Formula, Space group, Case, Method, Remark, Surface energy [J/m2]
CrMoW, "P3m1, #156", "(112̄0) surface, 4.3 Å film", HSEsol+SOC, doubtful: it includes the strain energy of another functional's geometry, 3.59
BeHgS₂, "I4̄2d, #122", "(110) surface, 7.7 Å film", HSE06, -, 0.35
AlNiPdTi, "F4̄3m, #216", "(110) surface, 12.8 Å film", SevenNet-l3i5 (machine-learned potential), -, 1.32
PSZr, "P4/nmm, #129", "(100) surface, 7.1 Å film", r2SCAN+SOC, -, 1.00
LuO₂, "C2/m, #12", "(010) surface, 3.6 Å film", r2SCAN+SOC, -, 1.43
SrAuCuGe2, I-4m2, "(100) surface, 10.9 Å film", LDA, doubtful: it includes the strain energy of another functional's geometry, 1.25
In₂NY₆, "Fm3̄m, #225", "(111) surface, 22.1 Å film", PBEsol, -, 1.13
Cs2BaCd2O4, C2/m, "(010) surface, 7.9 Å film", rVV10, doubtful: it includes the strain energy of another functional's geometry, 0.57
V₉W, "P2₁/m, #11", "(010) surface, 4.2 Å film", WC, doubtful: it includes the strain energy of another functional's geometry, 2.92
NbV₄W₅, "P4/mmm, #123", "(110) surface, 8.7 Å film", vdW-DF2, doubtful: it includes the strain energy of another functional's geometry, 2.29
F₂RuY₂, "I4/mmm, #139", "(100) surface, 7.0 Å film", PET-MAD-S 1.6 (machine-learned potential), -, 1.21
Cd₄S₃Se₂Zn, "Cm, #8", "(010) surface, 8.2 Å film", r2SCAN+SOC, doubtful: it includes the strain energy of another functional's geometry, 0.39
AuLa₂Si₂Zn, "P6̄m2, #187", "(112̄0) surface, 10.6 Å film", HSE06, doubtful: it includes the strain energy of another functional's geometry, 1.27
Rh₂Sn, "Pnma, #62", "(001) surface, 12.0 Å film", r2SCAN, -, 1.66
GeLaMg₂Sn, "I4mm, #107", "(100) surface, 8.8 Å film", HSE06, doubtful: it includes the strain energy of another functional's geometry, 1.05
Ru5AuGa6, Immm, "(001) surface, 6.4 Å film", PET-OMAD-S (machine-learned potential), -, 1.76
Hf₄N₅Ti, "I4/m, #87", "(110) surface, 14.9 Å film", PBEsol, -, 2.52
AuGe₂Zr₂, "P4/mbm, #127", "(100) surface, 6.8 Å film", r2SCAN, -, 1.61
IrB, Pnma, "(001) surface, 8.1 Å film", LDA, doubtful: it includes the strain energy of another functional's geometry, 2.99
AsClNbO₅Rb, "P4/nmm, #129", "(100) surface, 10.0 Å film", HSE06, -, 0.46
SnTiZr, "P4/nmm, #129", "(101) surface, 10.6 Å film", r2SCAN+SOC, -, 2.10
hcp hafnium, "P6₃/mmc, #194", "(0001) surface, 10.0 Å film", PBEsol, -, 1.89
Fe₄Ge₂Lu, "P4₂/mnm, #136", "(100) surface, 3.5 Å film", HSE12, doubtful: it includes the strain energy of another functional's geometry, 1.59
CPbZr₂ MAX phase, -, "(112̄0) surface, 5.1 Å film", HSEsol, doubtful: it includes the strain energy of another functional's geometry, 2.05
AlCo₄Ga₃, "P4/mmm, #123", "(110) surface, 6.0 Å film", HISS, doubtful: it includes the strain energy of another functional's geometry, 2.11
pyrite-type lead dioxide, -, "(110) surface, 3.8 Å film", WC, doubtful: it includes the strain energy of another functional's geometry, 0.69
CoNi2Cu5, R3m, "(11-20) surface, 3.7 Å film", r2SCAN+rVV10, doubtful: it includes the strain energy of another functional's geometry, 2.35
Ba₄BiOP, "I4mm, #107", "(100) surface, 7.7 Å film", HISS+SOC, doubtful: it includes the strain energy of another functional's geometry, 0.58
Ti5IrGa2, I4/mmm, "(100) surface, 4.5 Å film", PBEsol, -, 1.95
FeNi₃Pt₃, "R3m, #160", "(112̄0) surface, 6.6 Å film", EAM (force field), -, 2.38
Y6Al2O, Fm-3m, "(111) surface, 21.8 Å film", MACE-MPA-0 (machine-learned potential), -, 1.11
Cl₆Li₂RbY, "R3̄, #148", "(112̄0) surface, 9.7 Å film", HISS, doubtful: it includes the strain energy of another functional's geometry, 0.23